{"compound": "LaPtGa", "space_group": "P63/mmc", "method": "SevenNet-l3i5 (machine-learned potential)", "remark": "without LO-TO splitting", "highest optical phonon frequency at Γ [cm-1]": 171}
{"compound": "TiMo2Ni9", "space_group": "Fmmm", "method": "GGA-PBEsol", "remark": "without LO-TO splitting", "highest optical phonon frequency at Γ [cm-1]": 282}
{"compound": "CdGaSbTe", "space_group": "R3m", "system": "+2.25% biaxial strain in the (0001) plane", "method": "GGA-PBEsol", "remark": "without LO-TO splitting", "highest optical phonon frequency at Γ [cm-1]": 193}
{"compound": "quaternary Heusler MnCoNiSn", "space_group": "F-43m", "system": "(001) plane strained biaxially by -1%", "method": "MACE-MPA-0 (machine-learned potential)", "remark": "without LO-TO splitting", "highest optical phonon frequency at Γ [cm-1]": 208}
{"compound": "Sb4Al3PAs6", "space_group": "R3m", "method": "MACE-MPA-0 (machine-learned potential)", "remark": "without LO-TO splitting", "highest optical phonon frequency at Γ [cm-1]": 431}
{"compound": "Ru4NiPdAl4", "space_group": "Amm2", "system": "-1.5% [001] uniaxial strain, lateral dimensions fixed", "method": "r²SCAN", "remark": "without LO-TO splitting", "highest optical phonon frequency at Γ [cm-1]": 376}
{"compound": "Nb2MoRu", "space_group": "P4/mmm", "method": "DFT-LDA", "remark": "without LO-TO splitting", "highest optical phonon frequency at Γ [cm-1]": 256}
{"compound": "TiTa2Nb3", "space_group": "P4/mmm", "method": "HISS", "remark": "without LO-TO splitting", "highest optical phonon frequency at Γ [cm-1]": 209}
{"compound": "Hf2Ti2O", "space_group": "P4/mmm", "method": "r²SCAN", "remark": "without LO-TO splitting", "highest optical phonon frequency at Γ [cm-1]": 474}
{"compound": "Cd3Hg2S5", "space_group": "R3m", "system": "-3% uniaxial strain along [0001]", "method": "r²SCAN", "remark": "without LO-TO splitting", "highest optical phonon frequency at Γ [cm-1]": 296}
{"compound": "GaAl3N3Sb", "space_group": "Cm", "method": "GGA-PBEsol", "remark": "without LO-TO splitting", "highest optical phonon frequency at Γ [cm-1]": 831}
{"compound": "ScMnPt2", "space_group": "I4/mmm", "system": "fixed TiMnPt2 cell", "method": "HSE", "remark": "without LO-TO splitting", "highest optical phonon frequency at Γ [cm-1]": 312}
{"compound": "Sc6TaSbO2", "space_group": "Fm-3m", "method": "HSE", "remark": "without LO-TO splitting", "highest optical phonon frequency at Γ [cm-1]": 414}
{"compound": "In2GaTe2Se", "space_group": "P-3m1", "method": "SevenNet-0 (machine-learned potential)", "remark": "without LO-TO splitting", "highest optical phonon frequency at Γ [cm-1]": 115}
{"compound": "BaCa4Te5", "space_group": "C2/m", "system": "-4.5% biaxial strain in the (001) plane, other dimensions held", "method": "GGA-PBEsol", "remark": "without LO-TO splitting", "highest optical phonon frequency at Γ [cm-1]": 228}
{"compound": "K2CdZnF6", "space_group": "Fm-3m", "method": "GGA-PBEsol", "remark": "without LO-TO splitting", "highest optical phonon frequency at Γ [cm-1]": 517}
{"compound": "Sr2PdPtSn6", "space_group": "Amm2", "method": "r²SCAN", "remark": "without LO-TO splitting", "highest optical phonon frequency at Γ [cm-1]": 193}
{"compound": "VB (vanadium monoboride)", "space_group": "Pnma", "system": "fixed MnB cell", "method": "r²SCAN", "remark": "without LO-TO splitting", "highest optical phonon frequency at Γ [cm-1]": 822}
{"compound": "WAl", "space_group": "Fd-3m", "method": "r²SCAN", "remark": "without LO-TO splitting", "highest optical phonon frequency at Γ [cm-1]": 359}
{"compound": "ordered SnS0.8Te0.2", "space_group": "R-3m", "method": "GGA-PBEsol", "remark": "without LO-TO splitting", "highest optical phonon frequency at Γ [cm-1]": 222}
{"compound": "Ca2AlNbO6", "space_group": "I4/m", "method": "Hartree-Fock", "remark": "without LO-TO splitting", "highest optical phonon frequency at Γ [cm-1]": 939}
{"compound": "W2MoS6", "space_group": "Cm", "system": "(001)-plane biaxial strain: +2.4%, cell clamped out of plane", "method": "PET-OMat-S+D3(BJ) (machine-learned potential)", "remark": "without LO-TO splitting", "highest optical phonon frequency at Γ [cm-1]": 436}
{"compound": "Zr2AgAl", "space_group": "P4/mmm", "system": "uniaxial strain ∥ [110]: +1.5%", "method": "PET-OMAD-S (machine-learned potential)", "remark": "without LO-TO splitting", "highest optical phonon frequency at Γ [cm-1]": 312}
{"compound": "Tl4SbBi3", "space_group": "P-43m", "system": "fixed In4SbBi3 cell", "method": "AM05", "remark": "without LO-TO splitting", "highest optical phonon frequency at Γ [cm-1]": 147}
{"compound": "NiCu2", "space_group": "I4/mmm", "system": "-2.4% uniaxial strain along [110], other dimensions held", "method": "MEAM (force field)", "remark": "without LO-TO splitting", "highest optical phonon frequency at Γ [cm-1]": 253}
{"compound": "Ca2Ga4SO7", "space_group": "R3m", "method": "r²SCAN+D3(BJ)-ATM", "remark": "without LO-TO splitting", "highest optical phonon frequency at Γ [cm-1]": 698}
{"compound": "Y2Mn2FeCoGe4", "space_group": "C222", "method": "MACE-MPA-0 (machine-learned potential)", "remark": "without LO-TO splitting", "highest optical phonon frequency at Γ [cm-1]": 237}
{"compound": "CaSnSe2", "space_group": "P4/mmm", "method": "GGA-PBEsol", "remark": "without LO-TO splitting", "highest optical phonon frequency at Γ [cm-1]": 183}
{"compound": "Ga3AlP2Sb2", "space_group": "Cmm2", "method": "PET-OMAD-S (machine-learned potential)", "remark": "without LO-TO splitting", "highest optical phonon frequency at Γ [cm-1]": 386}
{"compound": "Ga4SiGe3O14", "space_group": "R-3m", "system": "fixed In4SiGe3O14 cell", "method": "r²SCAN", "remark": "without LO-TO splitting", "highest optical phonon frequency at Γ [cm-1]": 852}
{"compound": "Li2Cu2TiS4", "space_group": "I-42m", "method": "r²SCAN", "remark": "without LO-TO splitting", "highest optical phonon frequency at Γ [cm-1]": 455}
{"compound": "Th2NSbO", "space_group": "P3m1", "method": "SevenNet-0 (machine-learned potential)", "remark": "without LO-TO splitting", "highest optical phonon frequency at Γ [cm-1]": 445}